Computed values

W₇TaN₈ [No. 6], bismuth atom occupying a tungsten lattice site (site 1 of 7), 1 in every 14 substituted by r2SCAN+D3(BJ)-ATM -> electronic DOS in a window of about ±0.4 eV centered on the Fermi energy 0.312 states/eV per atom
Hf4ZrC5 [R-3m], neutral Hf vacancy (site 1 of 2), 30-atom cell by DFT-PBEsol -> electronic DOS in a window of about ±0.4 eV centered on the Fermi energy 0.321 states/eV per atom
NiAs-type FeTe(112̄0) surface, 4.0-Å-thick slab by DFT-PBEsol -> electronic DOS in a window of about ±0.4 eV centered on the Fermi energy 1.530 states/eV per atom, electron spin polarization in an energy window around E_F -42.31 %, largest atomic spin magnetic moment 1.523 μB
1T-TiS2 [P-3m1], under +1.5% of biaxial strain in the (0001) plane by GFN1-xTB (tight binding) -> electronic DOS in a window of about ±0.4 eV centered on the Fermi energy 0.530 states/eV per atom